{"formula": "monoclinic HfO2", "case": "barium dopant on a hafnium site neighboring an oxygen-site vacancy (Ba_Hf–V_O), charge -1, spin 1/2, on the O site with 3 Hf at a mean 2.08 Å, about C1 symmetry, nucleus: O with 4 Hf at 2.14 to 2.29 Å, 2.14 Å from the atom with the most spin", "xc": "DD-PBE0 on HSE06 geometries", "¹⁷O isotropic hyperfine coupling constant [MHz]": -24.9, "anisotropic ¹⁷O hyperfine coupling constant b (A∥ = a + 2b) [MHz]": -2.25, "¹⁷O NQCC [MHz]": -0.89, "spin density integrated over the atom's Voronoi cell [electrons]": 0.018}